Relaxed structures from a DFT study of B on Te's site in Mg3CdTe4 (P-43m)

They can include metastable forms and reference structures, such as a clean host or a free molecule. Learned potentials proposed many of the starting structures, and made any amorphous part.

A periodic cell (BCd12Mg36Te47, charge +3), relaxed in r2SCAN+rVV10:
96
Lattice="6.4584 12.9167 6.4584 6.4584 6.4584 -12.9167 -6.4584 12.9167 -6.4584" pbc="T T T"
Mg 0.093 16.181 -16.169
Te 2.084 23.512 -15.249
Te 1.736 17.999 -14.797
Mg 3.182 16.237 -13.103
Cd 0.062 19.318 -12.94
Mg 3.319 22.534 -12.858
Te 4.741 11.337 -11.422
Te 1.606 14.65 -11.39
Te 4.799 17.731 -11.38
Te -1.632 17.745 -11.318
Te 1.658 20.981 -11.311
Te 4.825 24.227 -11.32
Mg 3.129 12.954 -9.807
Mg 6.494 16.172 -9.78
Mg -0.069 16.112 -9.72
Mg 3.258 19.351 -9.721
Mg 0.062 22.56 -9.667
Mg 6.426 22.603 -9.714
Mg 3.262 25.814 -9.658
Mg 5.942 9.938 -9.467
Te 4.844 14.525 -8.233
Te 1.664 17.651 -8.165
Te 8.106 17.747 -8.164
Te 4.861 27.522 -8.154
Te 4.745 7.985 -8.059
Te 1.694 11.257 -8.135
Te 4.817 20.989 -8.127
Te 1.666 24.173 -8.09
Te 8.063 24.2 -8.149
Te -1.647 14.509 -8.049
Cd 0.246 19.507 -6.677
Cd 0.06 12.869 -6.514
Mg 3.293 16.125 -6.518
Mg 9.653 16.133 -6.521
Cd 6.459 19.355 -6.517
Mg 3.271 22.592 -6.457
Mg 9.59 22.58 -6.513
Cd 6.452 25.853 -6.514
Mg 3.249 29.061 -6.498
Cd 0.012 6.455 -6.447
Mg 3.133 9.589 -6.441
Mg -3.203 9.669 -6.45
Cd 6.12 13.231 -6.168
Mg -3.121 15.866 -6.157
Te 4.861 11.15 -4.879
Te -1.653 11.36 -4.867
Te 1.777 14.452 -4.907
Te 4.864 17.703 -4.875
Te 8.06 20.993 -4.864
Te 4.857 24.207 -4.852
Te 8.134 14.529 -4.834
Te 11.242 17.694 -4.815
Te 1.68 20.965 -4.799
Te 1.628 8.018 -4.727
Te -1.501 17.543 -4.645
B -2.906 15.769 -3.638
Mg -3.138 13.281 -3.53
Mg -0.072 9.677 -3.276
Mg -3.128 19.434 -3.313
Mg 9.601 19.355 -3.278
Mg -0.001 22.579 -3.283
Mg 6.474 22.611 -3.257
Mg 3.258 25.833 -3.277
Mg 0.128 3.223 -3.209
Mg 3.305 12.83 -3.246
Mg 0.443 16.131 -3.202
Mg 6.479 16.148 -3.231
Mg 3.363 19.37 -3.235
Mg 3.211 6.308 -3.149
Te -1.501 14.712 -1.787
Te 4.812 8.043 -1.65
Te -1.645 8.07 -1.664
Te 1.66 11.207 -1.715
Te 4.862 14.504 -1.681
Te 1.677 24.162 -1.684
Te 8.085 17.733 -1.639
Te 1.806 17.812 -1.558
Te -1.612 21.001 -1.639
Te 4.877 21.041 -1.625
Te 1.758 4.609 -1.396
Cd 0.063 6.457 -0.092
Mg 3.265 9.682 -0.008
Cd 0.158 12.76 0.031
Cd 6.5 12.915 -0.016
Mg 3.363 16.126 0.003
Cd 0.044 19.387 0
Te 1.606 14.601 1.544
Te 1.667 8.064 1.595
Te 4.843 11.292 1.609
Te 8.14 14.545 1.607
Te 1.677 21.004 1.633
Te 4.914 17.702 1.677
Mg 3.191 12.939 3.126
Mg 3.256 19.328 3.197
Te 4.779 14.604 4.736
Cd 6.017 12.505 6.002

A periodic cell (BCd6Mg18Te23, charge +3), relaxed in r2SCAN+rVV10:
48
Lattice="6.4584 -6.4584 6.4584 6.4584 -6.4584 -6.4584 6.4584 12.9167 0" pbc="T T T"
Cd 6.595 -6.363 -6.289
Te 8.116 1.724 -4.827
Te 11.345 4.939 -4.792
Te 11.218 -1.536 -4.721
Mg 12.904 -3.135 -3.202
Mg 9.627 0.123 -3.156
Mg 12.872 3.249 -3.226
Mg 9.653 6.458 -3.185
Mg 10.031 -6.856 -2.786
Mg 5.883 -2.791 -2.79
Te 2.171 -1.894 -1.912
Te 11.187 -4.689 -1.661
Te 14.492 -1.6 -1.553
Te 7.982 -1.528 -1.624
Te 11.254 1.7 -1.604
Te 8.038 4.87 -1.551
Te 11.377 7.92 -1.574
Te 17.756 1.536 -1.513
Te 14.511 4.732 -1.542
Te 4.016 1.139 -1.03
B 2.182 -0.051 -0.654
Mg 3.339 3.698 -0.175
Cd 13 -6.207 -0.13
Mg 9.561 -3.158 -0.007
Mg 16.195 -3.095 0.024
Cd 12.876 0.082 0.015
Mg 9.694 3.278 0.019
Mg 16.106 3.114 0.051
Cd 6.399 6.524 0.051
Mg 9.803 9.389 0.148
Cd 12.984 6.358 0.151
Cd 6.476 -0.119 0.28
Te 11.5 -8.123 1.347
Te 11.144 -1.544 1.606
Te 8.008 1.752 1.619
Te 8.117 -4.814 1.654
Te 14.502 1.638 1.736
Te 11.239 4.847 1.721
Te 8.038 8.061 1.725
Te 4.842 -1.838 1.756
Mg 9.905 -6.474 2.838
Mg 13.188 -2.77 2.863
Mg 9.663 0.178 3.194
Mg 12.832 3.228 3.271
Mg 9.646 6.45 3.326
Mg 6.487 -3.393 3.376
Te 8.033 -1.498 4.703
Te 11.247 1.687 4.89

A periodic cell (BCd12Mg36Te47, charge +3), relaxed in r2SCAN+rVV10:
96
Lattice="6.4584 12.9167 6.4584 6.4584 6.4584 -12.9167 -6.4584 12.9167 -6.4584" pbc="T T T"
Cd 0.096 19.573 -19.232
Mg 3.586 18.929 -15.75
Te 4.795 14.482 -14.553
Te 1.545 17.679 -14.489
Te 4.842 27.453 -14.509
Mg 3.233 16.074 -12.922
Cd -0.036 19.402 -12.853
Mg 3.23 22.523 -12.856
Cd 6.435 12.975 -12.837
Te 4.788 11.265 -11.306
Te 1.626 14.444 -11.33
Te -1.708 17.697 -11.287
Te 4.79 17.712 -11.306
Te 4.846 24.132 -11.296
Te 1.614 20.967 -11.236
Mg 0.408 16.512 -10.094
Mg 6.5 29.031 -9.784
Mg 3.212 12.91 -9.666
Mg 6.451 16.143 -9.713
Mg 3.251 19.348 -9.659
Mg 9.692 19.351 -9.676
Mg 6.482 22.534 -9.718
Mg 3.25 25.784 -9.737
Mg 6.102 10.09 -9.26
Te 8.195 24.116 -8.2
Te 4.868 27.453 -8.197
Te 4.794 8.026 -8.103
Te 1.605 11.23 -8.14
Te 8.194 11.28 -8.062
Te 4.856 14.502 -8.129
Te 8.091 17.713 -8.123
Te 4.843 20.972 -8.109
Te 1.645 24.18 -8.132
Te 1.622 17.75 -8.015
Te -2.403 14.008 -7.512
B -4.294 12.919 -7.087
Mg -3.031 16.58 -6.682
Cd 6.542 25.789 -6.697
Mg 3.211 9.665 -6.457
Mg 3.28 16.086 -6.497
Mg 9.713 16.189 -6.478
Cd 6.454 19.326 -6.486
Mg 9.683 22.538 -6.487
Mg 3.239 22.581 -6.521
Mg 3.261 28.981 -6.55
Cd 6.523 12.948 -6.445
Cd 0.028 19.512 -6.427
Cd 0.078 12.647 -6.293
Te 4.996 24.136 -5.013
Te 1.669 8.021 -4.862
Te 4.84 11.279 -4.895
Te 1.604 14.514 -4.903
Te 4.83 17.685 -4.858
Te 11.395 17.799 -4.892
Te 8.115 20.951 -4.865
Te 8.159 14.559 -4.841
Te -1.576 17.799 -4.777
Te 1.684 21.059 -4.77
Te -1.596 11.027 -4.745
Mg 3.356 25.753 -3.609
Mg 3.229 12.889 -3.288
Mg 0.026 16.089 -3.26
Mg 6.47 16.102 -3.267
Mg 3.232 19.288 -3.265
Mg 9.693 19.32 -3.303
Mg 6.478 22.525 -3.302
Mg -0.11 22.563 -3.262
Mg 3.228 6.469 -3.208
Mg 6.436 9.706 -3.245
Mg 0.112 9.51 -3.138
Te 2.022 23.984 -1.877
Te 1.526 4.872 -1.67
Te 1.643 11.277 -1.658
Te 4.815 14.52 -1.701
Te 1.635 17.675 -1.675
Te 8.162 17.667 -1.71
Te 4.926 20.863 -1.721
Te 4.816 8.106 -1.64
Te -1.626 14.546 -1.643
Cd 6.452 12.899 -0.088
Cd 6.552 19.264 -0.055
Mg 3.242 9.721 -0.007
Cd 0.027 12.876 0.025
Mg 3.243 16.095 -0.043
Cd 0.008 19.279 -0.029
Mg 3.395 22.319 0.001
Te 1.659 8.116 1.629
Te 4.847 11.312 1.617
Te 1.671 14.51 1.61
Te 8.104 14.526 1.563
Te 4.879 17.672 1.559
Te 1.652 20.932 1.589
Mg 3.3 19.303 3.139
Mg 3.237 6.521 3.237
Mg 6.453 16.077 3.181
Te 4.868 14.519 4.83

A periodic cell (BCd12Mg36Te47, charge +3), relaxed in r2SCAN+rVV10:
96
Lattice="6.4584 12.9167 6.4584 6.4584 6.4584 -12.9167 -6.4584 12.9167 -6.4584" pbc="T T T"
Mg 3.455 18.816 -15.884
Te 4.115 21.412 -15.185
Te 4.778 14.579 -14.591
Te 1.499 17.623 -14.485
Te 4.868 27.607 -14.495
Mg 3.203 9.712 -12.868
Cd 6.384 12.959 -12.938
Mg 3.126 16.018 -12.878
Cd -0.076 19.42 -12.918
Cd 6.415 25.828 -12.931
Mg 3.116 22.684 -12.813
Cd 6.749 19.062 -12.615
Te 4.91 11.232 -11.273
Te 7.984 14.679 -11.343
Te -1.646 17.71 -11.305
Te 4.694 17.767 -11.334
Te 1.578 21.009 -11.27
Te 8.059 21.084 -11.293
Te 4.825 24.185 -11.285
Te 8.067 27.419 -11.288
Te 1.553 14.492 -11.184
Mg 6.859 9.757 -9.944
Mg 3.252 6.565 -9.673
Mg 3.221 12.826 -9.698
Mg -3.234 13.004 -9.683
Mg 6.369 16.219 -9.687
Mg 3.176 19.408 -9.654
Mg 9.645 19.414 -9.705
Mg 3.195 25.778 -9.675
Mg 9.664 25.798 -9.693
Mg 6.407 28.955 -9.721
Mg 9.621 13.294 -9.637
Mg -0.14 16.093 -9.62
Mg 6.407 22.614 -9.618
Te 5.084 8.192 -8.31
Te 4.747 14.574 -8.152
Te 1.613 11.248 -8.087
Te 8.197 11.422 -8.15
Te 1.58 17.692 -8.103
Te 8.047 17.786 -8.116
Te 4.766 21.017 -8.057
Te 11.243 21.066 -8.116
Te 1.588 24.17 -8.076
Te 8.079 24.197 -8.066
Te 4.774 27.426 -8.103
Te -1.829 14.623 -7.875
Cd 12.488 18.949 -6.871
Cd 0.161 19.626 -6.717
Mg 3.331 9.63 -6.602
Cd 0.003 12.947 -6.514
Mg 9.595 16.182 -6.454
Cd 6.416 25.822 -6.453
Cd 6.309 13.036 -6.428
Mg 3.218 16.154 -6.441
Cd 6.439 19.407 -6.445
Mg 3.199 22.629 -6.413
Mg -3.485 16.214 -6.238
Te 1.721 8.05 -4.915
Te -1.593 11.183 -4.934
Te 4.801 11.259 -4.882
Te 8.09 14.507 -4.844
Te 1.598 14.558 -4.837
Te 4.829 17.727 -4.843
Te 11.222 17.721 -4.773
Te 1.605 20.98 -4.783
Te 8.07 21.035 -4.815
Te 4.78 24.229 -4.784
Te -1.883 17.783 -4.61
B -3.591 16.374 -3.647
Mg 3.185 6.364 -3.258
Mg 0.029 9.57 -3.326
Mg 3.259 12.955 -3.281
Mg 0.04 16.186 -3.267
Mg -0.025 22.661 -3.297
Mg 6.41 9.706 -3.229
Mg 6.489 16.166 -3.249
Mg 3.231 19.31 -3.229
Mg 6.416 22.609 -3.233
Te 1.586 11.301 -1.755
Te 4.705 8.103 -1.681
Te 4.83 14.572 -1.674
Te 8.127 17.781 -1.679
Te 4.797 20.979 -1.669
Te 1.678 24.185 -1.676
Te 1.566 4.807 -1.585
Te 1.593 17.726 -1.621
Mg 3.19 9.754 -0.035
Cd 6.447 12.947 -0.025
Mg 3.263 16.16 -0.033
Mg 9.664 16.151 -0.042
Cd 6.454 19.368 -0.041
Mg 3.181 22.5 -0.027
Te 4.778 11.336 1.604
Te 8.081 14.57 1.61
Te 4.824 17.751 1.617
Mg 6.461 16.153 3.18

A periodic cell (BCd12Mg36Te47, charge +2, atomic moments summing to 0.4 μB), relaxed in r2SCAN+rVV10 with forces of up to 0.11 eV/Å left:
96
Lattice="6.4584 12.9167 6.4584 6.4584 6.4584 -12.9167 -6.4584 12.9167 -6.4584" pbc="T T T"
Mg 0.121 16.203 -16.118
Te 2.051 23.494 -15.224
Te 1.755 18.055 -14.799
Te 4.755 14.611 -14.611
Mg 3.167 16.306 -13.067
Cd 0.052 19.344 -12.968
Mg 3.402 22.408 -12.898
Te 4.715 11.389 -11.447
Te 1.584 14.665 -11.389
Te 4.815 17.651 -11.257
Te -1.653 17.776 -11.345
Te 1.651 20.976 -11.299
Te 4.818 24.18 -11.315
Mg 3.113 12.981 -9.794
Mg -0.1 16.133 -9.726
Mg 6.521 16.122 -9.698
Mg 3.22 19.32 -9.697
Mg 6.432 22.563 -9.705
Mg 5.974 9.933 -9.572
Mg 0.058 22.532 -9.642
Mg 3.284 25.782 -9.646
Te 4.833 14.495 -8.174
Te 4.736 8.033 -8.101
Te 1.618 11.321 -8.147
Te -1.723 14.558 -8.072
Te 1.625 17.631 -8.133
Te 8.128 17.723 -8.097
Te 4.803 20.96 -8.114
Te 1.66 24.162 -8.08
Te 8.05 24.201 -8.148
Te 4.862 27.516 -8.142
Mg 3.119 9.661 -6.503
Cd -0.02 12.933 -6.481
Mg 3.251 16.104 -6.482
Mg 9.661 16.084 -6.478
Cd 0.037 19.284 -6.542
Cd 6.448 19.341 -6.49
Mg 3.221 22.532 -6.453
Mg 9.59 22.59 -6.515
Cd 6.444 25.84 -6.489
Mg -3.191 9.697 -6.407
Mg -3.398 16.023 -6.401
Cd 6.109 13.169 -6.107
Te 4.847 17.688 -4.854
Te 8.048 21.009 -4.858
Te 4.813 24.185 -4.868
Te 1.566 8.123 -4.8
Te 4.816 11.128 -4.825
Te -1.732 11.453 -4.811
Te 1.722 14.463 -4.848
Te 8.122 14.495 -4.791
Te 11.238 17.67 -4.785
Te 1.619 20.882 -4.834
Te -1.586 17.482 -4.705
B -3.474 15.897 -4.069
Mg -3.063 13.545 -3.426
Mg 0.064 3.237 -3.282
Mg 3.202 6.453 -3.264
Mg -0.089 9.783 -3.266
Mg -3.115 19.375 -3.316
Mg 9.595 19.364 -3.276
Mg 0.018 22.516 -3.268
Mg 6.439 22.616 -3.251
Mg 3.24 25.836 -3.292
Mg 3.237 12.807 -3.204
Mg 6.453 16.123 -3.211
Mg 3.303 19.343 -3.224
Mg 0.226 16.02 -3.108
Te 4.832 14.482 -1.664
Te 1.688 24.135 -1.692
Te 1.638 4.809 -1.611
Te 4.83 8.015 -1.623
Te 1.678 11.168 -1.618
Te 1.74 17.745 -1.589
Te 8.066 17.735 -1.643
Te -1.624 20.96 -1.625
Te 4.829 21.039 -1.632
Te -1.324 14.436 -1.474
Cd -0.002 6.561 -0.12
Mg 3.285 9.636 0.029
Cd 6.475 12.886 -0.011
Mg 3.288 16.084 0.012
Mg 9.695 16.148 -0.048
Cd 0.047 19.338 0.009
Cd 6.445 19.385 -0.003
Cd 0.171 12.731 0.171
Te 1.663 8.034 1.626
Te 8.113 14.544 1.588
Te 4.851 17.719 1.629
Te 1.649 21.015 1.628
Te 4.864 11.253 1.65
Te 1.706 14.532 1.696
Mg 3.274 12.903 3.234
Mg 3.231 19.347 3.195
Te 4.862 14.601 4.82
Cd 6.075 12.471 6.065

A periodic cell (BCd12Mg36Te47, charge +2, atomic moments summing to 0.4 μB), relaxed in r2SCAN+rVV10:
96
Lattice="6.4584 12.9167 6.4584 6.4584 6.4584 -12.9167 -6.4584 12.9167 -6.4584" pbc="T T T"
Mg 3.068 19.45 -16.254
B 2.959 21.761 -16.309
Mg 3.242 12.897 -16.128
Mg 0.044 16.143 -16.126
Te 1.616 17.812 -14.559
Te 4.834 14.536 -14.536
Te 4.572 21.189 -14.484
Mg 3.208 16.151 -12.966
Cd 0.069 12.929 -12.937
Mg -3.207 16.174 -12.92
Cd 6.371 19.321 -12.867
Cd -0.025 19.387 -12.857
Cd 6.43 25.875 -12.889
Mg 3.354 9.718 -12.781
Cd 6.377 12.91 -12.812
Mg 3.139 22.782 -12.654
Te 7.981 21.078 -11.361
Te 1.766 14.476 -11.281
Te 4.753 17.723 -11.258
Te 8.111 27.466 -11.258
Te 8.067 14.555 -11.247
Te -1.62 17.723 -11.238
Te 1.571 21.022 -11.179
Te 5.155 11.045 -11.103
Te 4.882 24.283 -11.146
Mg 0.056 16.056 -9.775
Mg 9.575 19.446 -9.76
Mg 3.279 6.522 -9.664
Mg 0.025 9.686 -9.695
Mg 3.403 12.782 -9.711
Mg 6.45 16.17 -9.652
Mg 3.223 19.393 -9.664
Mg 6.492 22.637 -9.594
Mg 3.221 25.888 -9.611
Mg 9.483 12.935 -9.498
Mg 7.082 9.488 -9.436
Te -1.577 14.445 -8.173
Te 4.97 8.124 -8.137
Te 1.67 11.288 -8.123
Te 4.758 14.608 -8.087
Te 1.6 17.693 -8.098
Te 8.099 17.774 -8.093
Te 4.82 21.014 -8.076
Te 1.605 24.209 -8.079
Te 4.87 27.503 -8.057
Te 8.198 24.166 -8.019
Te 7.978 11.481 -7.731
Mg -3.027 16.374 -6.974
Cd 0.313 19.775 -6.841
Cd 0.01 6.506 -6.462
Mg 3.3 9.707 -6.527
Mg 9.652 16.134 -6.458
Mg 3.262 22.659 -6.468
Mg -3.214 9.663 -6.424
Cd 0.055 12.868 -6.432
Mg 3.22 16.18 -6.4
Cd 6.475 19.404 -6.448
Cd 6.272 13.133 -6.239
Te 1.638 8.178 -4.868
Te 4.878 24.206 -4.853
Te 4.711 11.323 -4.755
Te -1.693 11.351 -4.808
Te 1.577 14.59 -4.8
Te 11.286 17.73 -4.801
Te 4.845 17.768 -4.813
Te 1.657 21.048 -4.806
Te 8.131 21.018 -4.816
Te 8.1 14.64 -4.719
Te -2.4 17.06 -4.4
Mg 3.178 6.487 -3.318
Mg -0.056 22.616 -3.281
Mg 3.222 25.819 -3.34
Mg -0.047 9.702 -3.237
Mg 6.383 9.752 -3.207
Mg 3.164 12.975 -3.172
Mg 6.471 16.236 -3.156
Mg 3.259 19.374 -3.22
Mg -0.023 16.108 -3.142
Te 1.511 4.905 -1.734
Te 1.571 17.808 -1.669
Te -1.648 21.016 -1.659
Te 1.685 24.155 -1.691
Te 4.682 8.142 -1.63
Te 1.546 11.324 -1.626
Te 4.796 14.609 -1.639
Te 8.146 17.811 -1.608
Te 4.819 21.041 -1.647
Cd 6.419 12.951 -0.036
Mg 3.174 16.199 -0.046
Mg 3.147 9.763 0.063
Te 4.783 11.35 1.636
Te 8.094 14.558 1.585
Te 4.794 17.77 1.575
Mg 6.437 16.153 3.107
Te 4.772 14.621 4.744
Cd 6.047 12.528 5.995

A periodic cell (BCd6Mg18Te23, charge +2, atomic moments summing to 0.4 μB), relaxed in r2SCAN+rVV10 with forces of up to 0.21 eV/Å left:
48
Lattice="6.4584 -6.4584 6.4584 6.4584 -6.4584 -6.4584 6.4584 12.9167 0" pbc="T T T"
Te 11.197 4.794 -4.752
Te 11.235 -1.801 -4.539
B 10.485 -3.929 -3.855
Mg 9.8 -6.172 -3.62
Mg 9.542 6.489 -3.274
Mg 9.614 0.087 -3.179
Mg 12.95 3.281 -3.201
Mg 5.997 -2.848 -2.937
Te 8.164 -7.825 -1.896
Te 11.26 -4.647 -1.752
Te 8.081 -1.66 -1.672
Te 11.307 1.652 -1.654
Te 17.657 1.709 -1.671
Te 14.664 -1.613 -1.591
Te 4.824 1.507 -1.626
Te 8.107 4.701 -1.635
Te 11.174 8.053 -1.638
Te 8.084 11.249 -1.625
Mg 15.98 3.339 -0.148
Cd 6.523 6.357 -0.069
Cd 12.921 6.422 -0.078
Cd 13.082 -6.65 -0.026
Mg 16.136 -3.301 0.042
Mg 9.633 -3.193 0.042
Cd 6.489 -0.064 0.03
Cd 12.89 -0.036 -0.036
Mg 9.73 3.16 0.057
Mg 9.616 9.615 0.076
Mg 3.402 2.785 0.339
Te 11.142 -8.009 1.5
Te 14.499 1.679 1.541
Te 14.462 -4.853 1.603
Te 8.009 -4.807 1.586
Te 4.827 -1.688 1.626
Te 11.288 -1.66 1.635
Te 11.319 4.818 1.624
Te 8.195 1.469 1.675
Te 7.981 8.025 1.654
Mg 9.573 -6.404 3.19
Mg 12.845 -3.276 3.247
Mg 6.762 3.177 3.248
Mg 12.875 3.152 3.235
Mg 9.693 6.461 3.161
Mg 6.492 -3.22 3.271
Mg 9.699 -0.188 3.364
Te 11.262 1.535 4.891
Te 8.254 -1.96 5.046
Cd 12.416 6.056 6.06

A periodic cell (BCd12Mg36Te47, charge +2, atomic moments summing to 0.4 μB), relaxed in r2SCAN+rVV10:
96
Lattice="6.4584 12.9167 6.4584 6.4584 6.4584 -12.9167 -6.4584 12.9167 -6.4584" pbc="T T T"
Mg 0.069 16.214 -16.155
Te 1.742 18.009 -14.803
Te 4.832 14.531 -14.535
Te 4.832 27.519 -14.528
Mg 3.189 16.263 -13.084
Cd 0.056 19.347 -12.956
Cd 6.459 25.858 -12.909
Mg 3.124 22.703 -12.83
Te 4.771 11.326 -11.381
Te 1.619 14.646 -11.398
Te 4.785 17.801 -11.392
Te -1.627 17.757 -11.311
Te 1.609 20.998 -11.274
Te 4.803 24.25 -11.287
Te 8.104 27.473 -11.267
Mg 3.173 12.997 -9.781
Mg 6.423 16.191 -9.767
Mg -0.002 9.725 -9.696
Mg -0.036 16.132 -9.732
Mg 3.212 19.367 -9.702
Mg 6.405 22.622 -9.703
Mg 3.227 25.869 -9.671
Mg 9.626 13.012 -9.6
Mg -0.022 22.565 -9.65
Mg 6.019 10.069 -9.337
Te 4.821 14.562 -8.172
Te 8.076 17.755 -8.154
Te 11.189 21.08 -8.184
Te 4.765 8.028 -8.075
Te 1.728 11.25 -8.142
Te 8.041 11.34 -8.06
Te -1.59 14.471 -8.11
Te 1.648 17.663 -8.124
Te 4.785 21.008 -8.12
Te 1.63 24.193 -8.105
Te 8.046 24.213 -8.123
Te 4.843 27.543 -8.139
Cd 12.432 18.991 -6.906
Cd 0.126 19.381 -6.551
Mg 3.232 3.254 -6.485
Cd 0.086 12.848 -6.51
Mg 3.286 16.122 -6.477
Mg 9.607 16.142 -6.472
Cd 6.429 19.37 -6.516
Mg 3.209 22.592 -6.469
Mg 9.586 22.611 -6.475
Cd 6.419 25.865 -6.494
Cd -0.003 6.471 -6.434
Mg 3.181 9.622 -6.392
Mg -3.222 9.661 -6.437
Cd 6.385 12.978 -6.421
Mg -3.048 15.785 -6.187
Te -1.589 11.28 -4.872
Te 1.717 14.49 -4.876
Te 8.028 21.017 -4.861
Te 4.816 24.198 -4.857
Te 4.831 11.229 -4.831
Te 8.063 14.558 -4.812
Te 4.833 17.741 -4.849
Te 11.21 17.728 -4.796
Te 1.631 20.968 -4.798
Te 1.653 8.004 -4.721
Te -1.672 17.628 -4.558
B -2.41 15.454 -3.933
Mg -3.075 13.209 -3.588
Mg 9.58 19.403 -3.257
Mg -0.002 22.606 -3.26
Mg 3.236 25.85 -3.292
Mg 0.105 3.248 -3.176
Mg -3.223 6.448 -3.223
Mg -0.017 9.649 -3.231
Mg 3.302 12.904 -3.24
Mg 0.303 16.146 -3.221
Mg 6.445 16.163 -3.224
Mg 3.305 19.385 -3.22
Mg 3.214 6.301 -3.115
Te 1.663 11.26 -1.698
Te -1.69 14.83 -1.741
Te 4.792 8.023 -1.582
Te 4.829 14.562 -1.629
Te 1.731 17.806 -1.568
Te 8.064 17.755 -1.631
Te 4.853 21.046 -1.624
Te 1.67 24.206 -1.646
Te 1.774 4.581 -1.37
Cd 0.076 12.864 -0.064
Cd 0.084 6.441 -0.046
Mg 3.247 9.706 0.02
Cd 6.483 12.934 -0.021
Mg 3.311 16.177 0.037
Te 1.565 14.614 1.549
Te 1.636 8.112 1.621
Te 4.839 11.315 1.626
Te 8.107 14.576 1.616
Te 4.887 17.738 1.707
Mg 3.146 12.946 3.122

A periodic cell (BCd6Mg18Te23, charge +5), relaxed in r2SCAN+rVV10:
48
Lattice="6.4584 -6.4584 6.4584 6.4584 -6.4584 -6.4584 6.4584 12.9167 0" pbc="T T T"
Te 8.064 1.593 -4.771
Te 11.241 -1.625 -4.716
Te 11.167 4.719 -4.672
Mg 12.93 -3.172 -3.185
Mg 9.728 0.1 -3.181
Mg 12.886 3.153 -3.158
Mg 9.589 6.417 -3.129
Mg 9.883 -6.669 -2.855
Mg 6.066 -2.856 -2.871
Te 8.168 -1.652 -1.691
Te 17.578 1.746 -1.654
Te 11.273 -4.743 -1.626
Te 14.448 4.828 -1.611
Te 11.239 8.049 -1.625
Te 14.502 -1.641 -1.532
Te 11.271 1.648 -1.532
Te 8.045 4.822 -1.484
Te 4.594 1.343 -1.415
Te 1.821 -1.262 -1.325
B 3.56 -0.306 -0.377
Mg 3.485 3.729 -0.31
Cd 18.719 -0.206 -0.138
Mg 16.063 -3.265 0.034
Mg 9.731 -3.166 0.021
Cd 12.844 -0.037 0.047
Cd 6.934 0.096 0.023
Mg 9.774 3.323 0.045
Cd 12.838 6.432 0.026
Mg 9.579 9.433 0.038
Cd 12.821 -6.336 0.079
Mg 15.968 3.241 0.069
Cd 6.424 6.453 0.114
Te 4.605 -1.317 1.276
Te 7.989 -4.714 1.49
Te 11.215 -8.094 1.566
Te 11.184 -1.611 1.748
Te 14.545 1.555 1.678
Te 8.176 1.8 1.718
Te 8.031 8.048 1.734
Te 11.304 4.9 1.759
Mg 9.574 -6.389 2.909
Mg 13.237 -2.872 2.946
Mg 12.602 2.868 2.982
Mg 9.667 0.111 3.284
Mg 9.573 6.398 3.293
Mg 6.782 -3.572 3.586
Te 7.946 -1.481 4.812
Te 11.267 1.623 4.965

A periodic cell (BCd6Mg18Te23, charge +5), relaxed in r2SCAN+rVV10:
48
Lattice="6.4584 -6.4584 6.4584 6.4584 -6.4584 -6.4584 6.4584 12.9167 0" pbc="T T T"
Te 11.388 -1.625 -4.747
Te 8.258 1.699 -4.699
Te 11.301 4.815 -4.705
Mg 9.781 -0.014 -3.197
Mg 12.873 3.112 -3.168
Mg 6.591 3.265 -3.172
Mg 9.637 6.433 -3.189
Mg 6.223 -3.012 -2.851
Mg 10.115 -6.909 -2.826
Te 11.302 -4.774 -1.683
Te 1.816 -1.775 -1.661
Te 8.205 -1.681 -1.656
Te 5.032 1.49 -1.658
Te 11.277 1.585 -1.55
Te 14.498 4.766 -1.646
Te 11.283 7.997 -1.61
Te 14.566 -1.64 -1.497
Te 8.161 4.808 -1.544
Te 11.623 -11.055 -1.333
B 12.601 -9.353 -0.333
Mg 3.802 3.427 -0.248
Mg 9.74 -3.241 0.014
Mg 16.212 -3.205 0.047
Mg 9.753 3.227 0.047
Cd 12.865 6.349 0.009
Cd 13.029 -5.997 0.062
Cd 6.682 -0.066 0.063
Cd 12.815 -0.087 0.059
Mg 15.823 3.093 0.051
Cd 6.58 6.443 0.056
Mg 9.785 9.569 0.095
Te 11.534 -8.31 1.284
Te 8.186 -4.968 1.489
Te 4.937 -1.671 1.59
Te 14.454 1.501 1.715
Te 8.125 1.658 1.675
Te 11.352 4.785 1.741
Te 8.119 8.134 1.7
Te 11.262 -1.757 1.751
Mg 6.622 -3.32 2.962
Mg 10.069 0.334 2.97
Mg 9.376 6.142 2.985
Mg 12.928 3.138 3.302
Mg 6.572 3.253 3.279
Mg 9.465 -6.179 3.501
Te 11.342 1.61 4.975
Te 7.857 -1.91 5.16
Cd 12.791 5.909 6.261
